Calculated properties

Crystal & Symmetry & Case & Functional & Remark & Result \\
\hline
reduced-density amorphous InGaZnO4 (ρ = 5.53 g cm⁻³) & - & Ga atom (bonded to 4 O; 3.29 Å from the defect) at an O vacancy (charge 0; the missing O was bonded to 1 In, 1 Ga and 1 Zn; nearest metals Ga at 1.5 Å, Zn at 1.7 Å, In at 2.1 Å, Ga at 2.8 Å and Ga at 3.3 Å) & r2SCAN meta-GGA & such values missed their lab check; a learned potential made the glass & quadrupole coupling C_Q of ⁷¹Ga 13.8 MHz; field-gradient asymmetry η 0.34 \\
the reaction C2H5* → CH3* + CH2* on Al/Rh-terminated RhAl(110) & - & - & harmonic transition-state theory on optB88-vdW//rev-vdW-DF2 & the same calculation in rev-vdW-DF2 missed its lab check on barriers & log10 of the forward rate constant in s⁻¹ (200 °C) -2.1; log10 of the forward rate constant in s⁻¹ (300 °C) 0.4; log10 of the forward rate constant in s⁻¹ (400 °C) 2.2; log10 of the backward rate constant in s⁻¹ (300 °C, per site at unit coverages) 5.7 \\
elemental ruthenium & No. 194 & step running along the [0001] direction on the (10-10) facet, vicinal surface: (2-1-10), unreconstructed, step height: one layer, terrace width: 4.0 Å, terrace termination: short d_12, edge termination: lowest PBEsol energy, min. CN: 7 (Ru) & GGA-PBEsol & such dipoles came out smaller than the few measured ones & step dipole moment per period (positive if it lowers the work function) 0.198 D \\
w-Al0.75Sc0.25N:Y with Y at 12.5% of cation sites & - & stress-free, single Al30Sc12Y6N48 special quasirandom structure, collective polarization reversal through the hexagonal-BN-like intermediate & r2SCAN+rVV10 & not checked against measurements & switching barrier 116.5 meV per formula unit; energy of the reversed state relative to the start, with the dopants left in place 9.5 meV per formula unit \\
beta-Si3N4 (0001) surface, 6.0 NH2/nm² + 6.0 NH/nm² & - & reaction N-H* + SiMe3(NEt2) → N-SiMe3* + HNEt2 (first ligand exchange), 1.50 nm² supercell & ωB97M-V//r2SCAN+rVV10 & r2SCAN+rVV10 missed its lab check on barriers; a higher saddle may lie on the way; includes a rearrangement after desorption & overall barrier (largest rise from any state to a later one, desorption included) 1.85 eV \\
SiFI(a) → SiI(a) + F(a) on the Si-terminated (10-12) face of TaSi2 & - & - & optB88-vdW//rev-vdW-DF2 & the same calculation in rev-vdW-DF2 missed its lab check; the surface itself rearranges & activation barrier from the adsorbed reactant 0.27 eV \\
Ta at the Σ3 (111)[1-10] symmetric tilt grain boundary (coherent twin) in fcc Cu & - & substituting for Cu, 6.02 solute atoms per nm² & r2SCAN + Landauer transport & this method missed its lab check on pure metals' clean boundaries; the solute hardly binds there; the solute's site lies off the boundary plane; may not be converged & specific resistance added to the clean boundary's 1.09 fΩ m²; specific resistance 1.11 fΩ m²; mean electron reflection probability 55.3 %; Landauer conductance per area 0.4983 ×10¹⁵ S/m² \\
Σ67 (337)[1-10] symmetric tilt grain boundary in fluorite NiSi2 & - & - & RPBE & not checked against measurements; a lower structure may exist; may depend on the cell's size & grain boundary energy 0.649 J/m² \\
amorphous Ta2O5 with 4.7×10¹⁴ OH/cm² & - & reaction [C4H9O3P]H* + Ru(EtCp)2 → [C4H9O3P]Ru(EtCp)* + EtCpH (Ru(EtCp)2 = bis(ethylcyclopentadienyl)ruthenium) at a full inhibitor layer of butylphosphonic acid (bound by BuPO3H2 + OH* → PC4H10O3* + H2O; 4.7 per nm²), less one molecule per cell,, at a gas pressure of 10 Pa, in a 1.27 nm² simulation cell & transition-state theory on r2SCAN+rVV10 & not checked against measurements; one patch of a glass that a learned potential made; the reference layer relaxed to a lower form; the separated products may be too high; the slab has a lower form; with estimated vibrations & Arrhenius activation energy of desorption of the gaseous product (250 °C) 1.45 eV; log10 of the prefactor of desorption of the gaseous product in s⁻¹ (250 °C) 19.6; log10 of the rate constant of desorption of the gaseous product in s⁻¹ (250 °C) 5.7 \\
gas-phase dissociative electron attachment e⁻ + WF5(OSiMe3) → WF5⁻ + OSiMe3 & - & - & PBE0-D3(BJ)//ωB97X-D3(BJ) & not checked against measurements & thermochemical threshold energy at 0 K 2.39 eV \\
amorphous In-Ga-Zn oxide (In:Ga:Zn = 1:1:2) & - & In atom (bonded to 6 O; 3.53 Å from the defect) at interstitial H (charge -1; as a hydroxyl; nearest metals Ga at 2.3 Å, Zn at 2.4 Å, Zn at 2.5 Å, Ga at 2.6 Å and In at 2.8 Å) & LAK on r2SCAN geometries & such values missed their lab check, which had only other elements; a learned potential made the glass; metals trap two of the electrons, and in HSE06 such forms are almost never as stable as charge +1; includes a lasting rearrangement of the glass & quadrupole coupling C_Q of ¹¹⁵In 205 MHz \\
polar orthorhombic (Pca21) ZrO2 with Mg on 3.12% of the cation sites and Ta on 6.25% of the cation sites & - & stress-free, one quasi-random Zr29Ta2MgO64 cell & r2SCAN+rVV10 & - & volume per cation site 33.63 Å³; mean polar displacement of the anions from their fluorite sites 0.284 Å \\
aqueous reaction between the OH⁻ anion and Si(OH)F2-CH2SiH3 (a cluster analogue of SiC or SiCO) that breaks the Si–C linkage & - & explicit solvation by 3 further H2O, 1 mol dm⁻³ etchant, by an associative mechanism & ωB97M-V/SMD//B3LYP-D4 & this method missed its lab check; the change with temperature is unreliable & Gibbs energy barrier at 80 °C (largest rise from the reactants or any minimum reached first) 127.4 kJ/mol; log10 of the Eyring rate per bond in s⁻¹ (80 °C, 1 mol/L of etchant) -6.0 \\
amorphous Al2O3 with 7.2 F per nm² & - & reaction AlCl2* + F* → Al vacancy + AlFCl2(g) at a top Al atom (originally bonded to 2 O and 2 F), 1.11 nm² cell & rev-vdW-DF2//r2SCAN+rVV10 & not checked against measurements; a state may be metastable; one patch of a glass that a learned potential made; the surface is metastable, as it has a lower form & desorption energy of the etch product 2.67 eV \\
MoH(CO)2* dissociation into MoH(CO)* and CO* on Mo(110) & - & - & harmonic transition-state theory on RPBE//rev-vdW-DF2 & - & log10 of the forward rate constant in s⁻¹ (200 °C) 8.4; log10 of the forward rate constant in s⁻¹ (300 °C) 9.3; log10 of the forward rate constant in s⁻¹ (400 °C) 9.9; log10 of the backward rate constant in s⁻¹ (300 °C, per site at unit coverages) 10.6 \\
Sn–Re pair (neutral atoms, isolated) & - & head-on impact, CM-frame energies, lowest electronic state obtained & scalar-relativistic r2SCAN & not checked against measurements & distance of closest approach (at 300 eV) 0.990 Å; distance of closest approach (at 1000 eV) 0.744 Å; distance of closest approach (at 3000 eV) 0.549 Å \\
amorphous SiO2 with 4.1×10¹⁴ OH/cm² & - & reaction O-H* + HfCp(NMe2)3 → O-Hf(C5H5)(NMe2)2* + HNMe2 (HfCp(NMe2)3 = (cyclopentadienyl)tris(dimethylamido)hafnium) at a full inhibitor layer of butyl(dimethylamino)dimethylsilane (bound by SiMe2(nBu)(NMe2) + H* → SiC6H15* + C2H7N; 2.1 per nm²), surface cell area 1.45 nm² & r2SCAN+rVV10 & not checked against measurements; a spectator ligand has slipped on or left its metal; one patch of a glass that a learned potential made; the slab has a lower form & reaction energy (from the separated reactants to the adsorbed products) -0.08 eV \\
interstitial H near the interface of nitrided SiO2 on the polar faces of 4H-SiC & - & 4.9 Å into the 4H-SiC from interface 1, the Si face, (0001), of 4H-SiC against nitrided SiO2, bonded to 1 C + 1 Si at charge +1, bonded to 4 Si at charge -1 & r2SCAN meta-GGA & one site in one model; a metastable level in HSE06; its depth differs with its charge; the same calculation in HSE06 missed its lab check & transition level above valence band of 4H-SiC (0/-1) 0.84 eV \\
Ir3Lu5 & No. 193 & cell and coordinates from the r²SCAN meta-GGA & r2SCAN meta-GGA & - & mean Fermi velocity 3.84 ×10⁵ m/s \\
rutile tin(IV) oxide & - & W-for-Sn substitution, energetically preferred configuration in each charge state & HSE06 hybrid DFT & the supercell may bias an open shell's anisotropy; not checked against measurements & change in formation energy at a hydrostatic volume change of -1.5% (charge +1, Fermi level at the valence band top) -75 meV; change in formation energy at a hydrostatic volume change of +1.5% (charge +1, Fermi level at the valence band top) 73 meV; change in formation energy at -2% biaxial strain in the (001) plane (charge +1, Fermi level at the valence band top) -198 meV; change in formation energy at +2% biaxial strain in the (001) plane (charge +1, Fermi level at the valence band top) 173 meV; change in formation energy at -1% strain under uniaxial stress along [100] (charge +1, Fermi level at the valence band top) -21 meV; change in formation energy at +1% strain under uniaxial stress along [100] (charge +1, Fermi level at the valence band top) 18 meV \\
amorphous AlN & - & reaction Al-N + HCl → Al-Cl + H-N of one molecule with one Al-N bond, lowest found in a search over such bonds & r2SCAN on r2SCAN+rVV10 geometries & the same calculation in r2SCAN+rVV10 missed its lab check on reaction energies; a learned potential made the glass; the search is unsure in glasses with a metal; the attacked bond doesn't fully break & reaction energy (from the free gas and the empty glass, negative if favourable) -0.38 eV \\
gas-phase ZrCl2Br2 fragmenting into ZrCl2Br and atomic bromine & - & - & r2SCAN-D4//ωB97X-D3(BJ) & not checked against measurements & bond dissociation energy at 0 K 4.29 eV \\
elemental rhodium & No. 225 & Co_Rh at the 60° 1/2⟨110⟩ dislocation, b = 1/2⟨110⟩, ξ ∥ ⟨110⟩, (111) glide plane, defect repeated periodically every 8.0 Å along the line & RPBE on PBEsol geometries & the same calculation in r2SCAN missed its lab check in other metals & binding energy to the dislocation (positive if they attract) 0.26 eV \\
w-GaN:In with In at 41.7% of cation sites & - & cell and ions relaxed to zero stress, one Ga28In20N48 SQS cell, single ferroelectric domain & r2SCAN+rVV10 & this method missed its lab check & piezoelectric constant d33 4.8 pm/V; piezoelectric constant d31 -2.4 pm/V; piezoelectric constant d15 -5.3 pm/V; piezoelectric constant d33,f of a clamped film (along c) 3.24 pm/V \\